Simulation summary

Bi2MgYbK2 (space group #115); r²SCAN+rVV10; K phonon band center 94 cm^-1; Yb phonon band center 86 cm^-1; Mg phonon band center 181 cm^-1; Bi phonon band center 68 cm^-1
SrNiS2O8 (space group #148), temp. 300 K; r²SCAN+U; heat-carrier mean free path (median) 9.7 nm; median heat-carrier speed 2.7 km/s; median lifetime of heat-carrying phonons 3.2 ps
Ga2Ba2SiO7 (space group #4); r²SCAN (remark: signs depend on the cell's orientation); Pockels coefficient r12 0.07 pm/V; Pockels coefficient r43 0.03 pm/V
MgFeV(P2O7)2 (space group P1), at 600 K; r²SCAN+U; cubic-to-harmonic force ratio in percent at classical thermal displacements 19; percentage contribution of four-phonon processes to the scattering of heat-carrying phonons 23; percentage contribution of tunneling to thermal conductivity 37
MnSrPF (space group #129), temp. 300 K; r²SCAN; phonon thermal conductivity in the a direction inside one 100 nm grain 6.7 W/mK; b-axis κ_ph within one 100 nm crystallite 6.7 W/mK; single-grain lattice thermal conductivity κ_l (c axis, 100 nm grain) 2.7 W/mK
GaCuI4 (space group #82), p-type transport; r²SCAN+SOC; Seebeck coefficient at 300 K and a carrier concentration of 1e+18 cm⁻³ 572 μV/K; Seebeck coefficient at 300 K and a carrier concentration of 1e+19 cm⁻³ 376 μV/K; Seebeck coefficient at 300 K and a carrier concentration of 1e+20 cm⁻³ 193 μV/K; Seebeck coefficient at 300 K and a carrier concentration of 1e+21 cm⁻³ 65 μV/K
anti-Ruddlesden–Popper Ca4As2O; r²SCAN+SOC; intrinsic electrical conductivity divided by the relaxation time at 900 K 0.00043 ×10¹⁸ per Ω m s
CdBeSi2As4 (space group #82); r²SCAN; vibrational Helmholtz free energy at 50 K 44 meV/atom; vibrational Helmholtz free energy at 100 K 41 meV/atom; vibrational Helmholtz free energy at 200 K 27 meV/atom; vibrational Helmholtz free energy at 298 K 2 meV/atom; vibrational Helmholtz free energy at 600 K -112 meV/atom; vibrational Helmholtz free energy at 1000 K -322 meV/atom
yttrium oxytelluride (space group #139); r²SCAN; wavenumber of the most intense infrared band 370 cm^-1; integrated intensity of the strongest infrared absorption band 2786 km/mol; total infrared intensity 4384 km/mol; highest polar longitudinal optical phonon frequency 566 cm^-1
tolovkite (IrSbS); r²SCAN (remark: signs depend on the cell's orientation); frequency-doubling coefficient d14 -15.9 pm/V
ThReB4 (space group Cmmm), electrons; r²SCAN+SOC (remark: The undoped crystal's own electrons and holes change the coefficient by 10 μV/K or more up to 10²¹ per cm³ at 300 K, up to 10²¹ at 600 K and up to 10²¹ at 900 K, and the second set's often at heavier doping and lower temperature too. Those values hang on the overlap, and on giving electrons and holes the same relaxation time. r2SCAN can close a real gap. HSE06 gives these bands no gap); Seebeck coefficient at 600 K and a carrier concentration of 1e+18 cm⁻³ -10 μV/K; Seebeck coefficient at 600 K and a carrier concentration of 1e+19 cm⁻³ -10 μV/K; Seebeck coefficient at 600 K and a carrier concentration of 1e+20 cm⁻³ -10 μV/K; Seebeck coefficient at 600 K and a carrier concentration of 1e+21 cm⁻³ -7 μV/K
Dy2KCl7 (space group #14), temp. 300 K; r²SCAN+rVV10; phonon thermal conductivity in the a direction inside one 100 nm grain 0.69 W/mK; b-axis κ_ph within one 100 nm crystallite 0.58 W/mK; single-grain lattice thermal conductivity κ_l (c axis, 100 nm grain) 0.28 W/mK
SmSI-type hafnium nitride chloride; r²SCAN+rVV10; constant-volume specific heat (Cv, 298 K) 0.263 J/g·K
BeHgTe2 (space group #33); r²SCAN and r²SCAN+rVV10; index of refraction for a-polarized light 2.941; refractive index n_b (E ∥ b) 3.084; refractive index for light polarized along the c axis 3.068
Ag3YP2S8 (space group #15), p-type transport; r²SCAN+SOC; Seebeck coefficient at 300 K and a carrier concentration of 1e+18 cm⁻³ 687 μV/K; Seebeck coefficient at 300 K and a carrier concentration of 1e+19 cm⁻³ 489 μV/K; Seebeck coefficient at 300 K and a carrier concentration of 1e+20 cm⁻³ 290 μV/K; Seebeck coefficient at 300 K and a carrier concentration of 1e+21 cm⁻³ 92 μV/K
Zn2V3N (space group #213), electrons in the conduction band; r²SCAN+SOC (remark: The undoped crystal's own electrons and holes change the coefficient by 10 μV/K or more up to 10²¹ per cm³ at 300 K, up to 10²¹ at 600 K and up to 10²¹ at 900 K, and the second set's often at heavier doping and lower temperature too. Those values, of which some even have their sign reversed, hang on the overlap, and on giving electrons and holes the same relaxation time. r2SCAN can close a real gap. HSE06 gives these bands no gap); Seebeck coefficient at 900 K and a carrier concentration of 1e+18 cm⁻³ 1 μV/K; Seebeck coefficient at 900 K and a carrier concentration of 1e+19 cm⁻³ 1 μV/K; Seebeck coefficient at 900 K and a carrier concentration of 1e+20 cm⁻³ -1 μV/K; Seebeck coefficient at 900 K and a carrier concentration of 1e+21 cm⁻³ -13 μV/K
SrTb2S4 (space group Pnma), at 600 K; r²SCAN; lattice component of thermal conductivity (κ_l) 1.1 W/mK; phonon thermal conductivity of the isotopically pure crystal 1.1 W/mK; κ_L at 100 nm grain size 0.93 W/mK; lattice contribution to the thermal diffusivity 0.67 mm²/s; C_V 1.64 MJ/(m³ K); anharmonic phonon linewidth as a percentage of phonon frequency (weighted by heat capacity) 5.2
TaNa5O5 (space group #15); r²SCAN; wavenumber of the most intense infrared band 603 cm^-1; integrated intensity of the strongest infrared absorption band 875 km/mol; total infrared intensity 4838 km/mol; highest polar longitudinal optical phonon frequency 764 cm^-1
paracostibite cobalt antimony sulfide; r²SCAN; isotropic average of the static dielectric tensor 26.9; mean energy ⟨ħω⟩ of the polar phonon modes 31 meV; mean phonon frequency 28 meV
Ni2SrGe2 (space group #139); r²SCAN; ω_p 5.2 eV; Fermi velocity v_F (rms) 0.54 ×10⁶ m/s; logarithmic moment ω_ln of the Eliashberg function 8.0 meV; root-mean-square phonon energy ħω_2 weighted by electron–phonon coupling 12 meV; electron-phonon coupling constant λ times mean square phonon energy 120 meV²; energy below which phonons contribute 50% of the EPC constant λ 7.1 meV
CuPbP2O7 (space group #14); r²SCAN; root-mean-square displacement of Pb along one axis at 298 K 0.104 Å; root-mean-square displacement of Cu along one axis at 298 K 0.086 Å; root-mean-square displacement of P along one axis at 298 K 0.075 Å; root-mean-square displacement of O along one axis at 298 K 0.101 Å
TiAlN2 (space group #123), temp. 300 K; r²SCAN; cubic-to-harmonic force ratio in percent at classical thermal displacements 12; percentage contribution of four-phonon processes to the scattering of heat-carrying phonons 7; percentage contribution of tunneling to thermal conductivity 1
vanadium dioxide (space group #62); r²SCAN+U and HSE06; highest polar longitudinal optical phonon frequency 966 cm^-1
Bi2Pt2O7 (space group Fd-3m), holes; HSE06+SOC; Seebeck coefficient at 900 K and a carrier concentration of 1e+18 cm⁻³ 679 μV/K; Seebeck coefficient at 900 K and a carrier concentration of 1e+19 cm⁻³ 481 μV/K; Seebeck coefficient at 900 K and a carrier concentration of 1e+20 cm⁻³ 287 μV/K; Seebeck coefficient at 900 K and a carrier concentration of 1e+21 cm⁻³ 123 μV/K